r2SCAN+rVV10 gives the band of the torsion of CH3 bonded to N (mixed with the torsion of CH3 bonded to C; Hf-N stretch of N bonded to two C and Hf; one mode per cell) at the reacting site after the step Si-H* + Hf(NEtMe)4 → Si-Hf(NEtMe)3* + HNEtMe on Si(111) with each topmost Si atom capped by a single H (cell area 1.2 nm²) (remark: not checked against measurements; this method's intensities are noisy on Si and Ge, and weak ones by twofold or more; the product may have lower forms) an integrated IR absorption intensity per cell, polarised along the surface normal of 0.1 km/mol.
DFT-PBEsol gives the band of the symmetric C-H stretch of CH3 bonded to Si (3 modes per cell) at the reacting site after the step N-H* + SiMe3(NMe2) → N-SiMe3* + HNMe2 on α-cristobalite SiO<sub>2</sub>(101) surface with 4.9 NH<sub>2</sub>/nm² (cell area 1.6 nm²) (remark: not checked against measurements; one of several forms of this termination; the product may have lower forms; rough, from few k-points) a total in-plane IR intensity per cell (both components added) of 16 km/mol.
DFT-PBEsol predicts that the band of the scissor of NH2 bonded to Si (6 modes per cell) at the reacting site before the step N-MoF5* + N2H4 → N-MoF4(NHNH2)* + HF (earlier: MoF6 binds at N-H and loses F as HF; one surface proton had also moved) on β-Si<sub>3</sub>N<sub>4</sub>(0001) with surface densities of 6.0 nm⁻² for NH<sub>2</sub> and 6.0 nm⁻² for NH (cell area 1.5 nm²) (remark: not checked against measurements; rough, from few k-points) has a total in-plane IR intensity per cell (both components added) of 51 km/mol.